Computed values

CdCr$_{2}$Te$_{4}$ (Fd-3m), (111) facet | DFT (r2SCAN) | surface energy 0.56 J/m^2